DFT results

formula; symmetry; method; result
HfCaN₂; R-3m, no. 166; r2SCAN with spin-orbit coupling; "Rashba character of the spin texture around the conduction band minimum in r²SCAN 0.00 %; ΔE_valley (VBM, r2SCAN) 0.000 meV"
Cd₅Se₄S; P3m1, no. 156; r2SCAN with spin-orbit coupling; "Rashba character of the spin texture around the conduction band minimum in r²SCAN 100 %; proportion of conduction band edge spin polarization along one axis, r2SCAN meta-GGA 50 %; overall single-axis fraction of the CBM spin texture (r2SCAN) 50 %; ΔE_valley (VBM, r2SCAN) 0.000 meV"
TiLi₂Br₆; R-3, no. 148; r2SCAN with spin-orbit coupling; "Rashba character of the spin texture around the conduction band minimum in r²SCAN 0.00 %; ΔE_valley (VBM, r2SCAN) 0.000 meV"
Mg4HgSe5; R3m; r2SCAN with spin-orbit coupling; "Rashba character of the spin texture around the conduction band minimum in r²SCAN 100 %; proportion of conduction band edge spin polarization along one axis, r2SCAN meta-GGA 50 %; overall single-axis fraction of the CBM spin texture (r2SCAN) 50 %; ΔE_valley (VBM, r2SCAN) 0.000 meV"
Bi₆YLa₁₇O₃₆; P1, no. 1; r2SCAN with spin-orbit coupling; "Rashba character of the spin texture around the conduction band minimum in r²SCAN 0.00 %; ΔE_valley (VBM, r2SCAN) 0.000 meV"
Ga₄HgAs₄S; R3m, no. 160; r2SCAN with spin-orbit coupling; "Rashba character of the spin texture around the conduction band minimum in r²SCAN 100 %; proportion of conduction band edge spin polarization along one axis, r2SCAN meta-GGA 50 %; overall single-axis fraction of the CBM spin texture (r2SCAN) 50 %; ΔE_valley (VBM, r2SCAN) 0.000 meV"
Bi₂Te₃O₉; P2₁/c, no. 14; r2SCAN with spin-orbit coupling; "Rashba character of the spin texture around the conduction band minimum in r²SCAN 0.00 %; ΔE_valley (VBM, r2SCAN) 0.000 meV"
RbSbF5; P1; r2SCAN with spin-orbit coupling; "Rashba character of the spin texture around the conduction band minimum in r²SCAN 0.00 %; ΔE_valley (VBM, r2SCAN) 0.000 meV"